| formula | case | theory | remark | min. Ru-C bond distance [Å] | longest Ru–C bond length [Å] | Ru–Si bond length to the surface [Å] | Ru–Ge bond length to the surface [Å] | vertical distance above the highest heavy atom of the adsorbate-free surface [Å] |
|---|---|---|---|---|---|---|---|---|
| bare Si0.5Ge0.5(100) slab with surface dimers buckled in a p(2 × 2) pattern | Ru atom (bonded to 8 C, and to Si and Ge of the surface) of intact adsorbed RuCp2, surface concentration Γ = 0.82 nm⁻² | r2SCAN+rVV10 | one random arrangement of the alloy; partly dissociated, with a bond stretched by over 18% | 2.11 | 2.28 | 2.50 | 2.57 | 1.6 |